{"compound": "Ga for Si in plane 2 (site 1, with 2 Ge and 2 Si as neighbours) at a contact of amorphous Ti0.50(Si,Ge)0.50 on Si0.5Ge0.5, wide sample 7", "method": "r2SCAN (our DFT code, on VASP's structure)", "segregation energy from the bulk [eV]": -0.61, "shift of the electron barrier [eV]": 0.138}
{"compound": "tin impurity occupying silicon site 3 in plane 3, surrounded by 4 Si, at an amorphous Ni0.50Si0.50 contact on silicon (sample 4)", "method": "r2SCAN (our DFT code, on VASP's structure, spin orbit: False)", "segregation energy from the bulk [eV]": -0.16, "shift of the electron barrier [eV]": -0.017}
{"compound": "sample 1 of the contact of amorphous Ti0.62(Si,Ge)0.38 on Si0.5Ge0.5 with Ge replaced by B at plane 2, site 2 (2 Ge and 2 Si neighbours)", "method": "r2SCAN (VASP, unrelaxed, k points: 4)", "segregation energy from the bulk [eV]": -0.08, "shift of the electron barrier [eV]": 0.249}
{"compound": "As for Ge in plane 3 (site 2, with 3 Ge and 1 Si as neighbours) at a contact of amorphous Ni0.50(Si,Ge)0.50 on Si0.5Ge0.5, sample 3", "method": "r2SCAN (VASP, unrelaxed, k points: 4)", "segregation energy from the bulk [eV]": -0.75, "shift of the electron barrier [eV]": -0.390}
{"compound": "tin impurity occupying silicon site 1 in plane 3, surrounded by 4 Si, at an amorphous Ti0.50Si0.50 contact on silicon (sample 17)", "method": "HSE06 + spin-orbit coupling", "segregation energy from the bulk [eV]": 0.25, "shift of the electron barrier [eV]": 0.025}
{"compound": "B in a void on the film side of the a-Ti0.50Si0.50/Si interface (sample 4, site 2, coordinated by 1 Ti and 2 Si)", "method": "r2SCAN (VASP, relaxed, k points: 4)", "segregation energy from the bulk [eV]": -0.87, "shift of the electron barrier [eV]": 0.240, "volume added by the dopant [Å³]": 15.5}
{"compound": "arsenic impurity occupying silicon site 1 in plane 4, surrounded by 4 Si, at an amorphous Mo0.33Si0.67 contact on silicon (sample 1)", "method": "r2SCAN (our DFT code, on VASP's structure)", "segregation energy from the bulk [eV]": -0.4, "shift of the electron barrier [eV]": -0.611}
{"compound": "S for Ge in plane 1 (site 7, with 3 Ti, 2 Ge and 1 Si as neighbours) at a contact of amorphous Ti0.50(Si,Ge)0.50 on Si0.5Ge0.5, wide sample 3", "method": "r2SCAN (our DFT code, on VASP's structure, k points: 3)", "segregation energy from the bulk [eV]": -2.36, "shift of the electron barrier [eV]": -0.035}
{"compound": "substitutional As on Si site 8 (7 Ti and 1 Si neighbors) in the film of the amorphous Ti0.50Si0.50/Si contact (sample 1)", "method": "r2SCAN (VASP, relaxed, k points: 4)", "segregation energy from the bulk [eV]": -1.16, "shift of the electron barrier [eV]": 0.017, "volume added by the dopant [Å³]": 2.71}
{"compound": "gallium impurity occupying silicon site 4 in plane 3, surrounded by 4 Si, at an amorphous Co0.50Si0.50 contact on silicon (sample 3)", "method": "HSE06 + spin-orbit coupling", "segregation energy from the bulk [eV]": -0.55, "shift of the electron barrier [eV]": 0.600}
{"compound": "sample 4 of Si0.5Ge0.5 contacted by amorphous Ni0.50(Si,Ge)0.50 with the Si atom at site 1 of plane 2 (adjacent to 3 Ge and 1 Si) replaced by P", "method": "r2SCAN (our DFT code, unrelaxed, k points: 4)", "segregation energy from the bulk [eV]": -0.99, "shift of the electron barrier [eV]": -0.357}
{"compound": "Al for Ge in plane 2 (site 4, with 1 Ti, 3 Ge and 1 Si as neighbours) at a contact of amorphous Ti0.33(Si,Ge)0.67 on Si0.5Ge0.5, sample 4", "method": "r2SCAN (VASP, relaxed)", "segregation energy from the bulk [eV]": -0.88, "shift of the electron barrier [eV]": 0.290, "volume added by the dopant [Å³]": -0.529}
{"compound": "Se replacing Si in atomic layer 5 of the interface between amorphous Ti0.50(Si,Ge)0.50 and Si0.5Ge0.5 (site 4, coordinated to 4 Si, wide sample 5)", "method": "HSE06 (VASP, unrelaxed)", "segregation energy from the bulk [eV]": -0.77, "shift of the electron barrier [eV]": -0.794}
{"compound": "C in a void on the film side of the a-Ti0.50Si0.50/Si interface (sample 1, site 3, coordinated by 1 Ti and 3 Si)", "method": "HSE06 (our DFT code, unrelaxed, k points: 2)", "segregation energy from the bulk [eV]": -0.23, "shift of the electron barrier [eV]": 0.087}
{"compound": "phosphorus impurity occupying silicon site 1 in plane 2, surrounded by 4 Si, at an amorphous Ni0.50Si0.50 contact on silicon (sample 3)", "method": "r2SCAN (our DFT code, unrelaxed, k points: 4)", "segregation energy from the bulk [eV]": -0.92, "shift of the electron barrier [eV]": -0.630}
{"compound": "P for Ge in the film (site 11, with 6 Ti and 2 Si as neighbours) at a contact of amorphous Ti0.50(Si,Ge)0.50 on Si0.5Ge0.5, sample 10", "method": "r2SCAN (VASP, relaxed, k points: 4)", "segregation energy from the bulk [eV]": -1.39, "shift of the electron barrier [eV]": -0.026, "volume added by the dopant [Å³]": -5.75}
{"compound": "Ga for Si in plane 4 (site 1, with 4 Si as neighbours) at a contact of amorphous Ti0.50Si0.50 on Si, sample 11", "method": "HSE06 + spin-orbit coupling", "segregation energy from the bulk [eV]": -1.09, "shift of the electron barrier [eV]": 0.525}
{"compound": "antimony impurity occupying silicon site 3 in plane 5, surrounded by 4 Si, at an amorphous Ni0.50Si0.50 contact on silicon (sample 4)", "method": "r2SCAN (VASP, unrelaxed, k points: 4, spin orbit: False)", "segregation energy from the bulk [eV]": -0.49, "shift of the electron barrier [eV]": -1.359}
{"compound": "Se for Si in plane 2 (site 1, with 4 Si as neighbours) at a contact of amorphous Ti0.50Si0.50 on Si, sample 19", "method": "HSE06 + spin-orbit coupling", "segregation energy from the bulk [eV]": -2.15, "shift of the electron barrier [eV]": -0.299}
{"compound": "Sn for Si in plane 1 (site 2, with 3 Hf and 3 Si as neighbours) at a contact of amorphous Hf0.50Si0.50 on Si, sample 3", "method": "HSE06 + spin-orbit coupling", "segregation energy from the bulk [eV]": 0.13, "shift of the electron barrier [eV]": 0.123}
{"compound": "Sb-for-Si substitution in layer 2 of a-Co0.50Si0.50/Si interface sample 2 (site 4, NN: 1 Co + 4 Si)", "method": "r2SCAN (VASP, relaxed, k points: 4, spin orbit: False)", "segregation energy from the bulk [eV]": -0.84, "shift of the electron barrier [eV]": -0.260, "volume added by the dopant [Å³]": 9.45}
{"compound": "In in a void on the film side of the a-Ti0.50Si0.50/Si interface (sample 23, site 1, coordinated by 4 Ti and 5 Si)", "method": "HSE06 + spin-orbit coupling", "segregation energy from the bulk [eV]": -1.74, "shift of the electron barrier [eV]": -0.233}
{"compound": "S for Ge in the film (site 7, with 4 Ti and 1 Ge as neighbours) at a contact of amorphous Ti0.50Ge0.50 on Ge, sample 2", "method": "r2SCAN (VASP, relaxed)", "segregation energy from the bulk [eV]": -3.19, "shift of the electron barrier [eV]": -0.014, "volume added by the dopant [Å³]": -1.46}
{"compound": "substitutional Sn on Ge site 3, coordinated by 1 Ni, 1 Ge and 2 Si, in atomic layer 1 of the Si0.5Ge0.5/amorphous Ni0.50(Si,Ge)0.50 interface (sample 2)", "method": "r2SCAN (VASP, unrelaxed, k points: 2, spin orbit: False)", "segregation energy from the bulk [eV]": -0.25, "shift of the electron barrier [eV]": 0.005}